Compound	Space group	Case	Method	Remark	Work function [eV]
CoAuSn4	-	(10-10) film, about 8 Å thick ({211} on the underlying cubic axes), with Sb for the outermost Sn	HSE12s	doubtful: a label or description may not fit the structure that was computed	4.5
indium telluride In₂Te	P-3m1	(0001)-oriented surface, 11.0 Å film	r²SCAN	-	3.5